Computed values

crystal, symmetry, case, theory, remark, energy per atom referenced to the P-3m1-ordered phase with 50% unlike pairs [meV/atom]
ordered In₀.₅Sc₀.₅N, P-3m1, "ordered, space group P-3m1, 25% unlike pairs", GGA-PBEsol, -, -9.859
Cu₂InSn, P-3m1, "ordered, space group P-3m1, 75% unlike pairs", HSE06 hybrid DFT, doubtful: it includes the strain energy of another functional's geometry, -1.142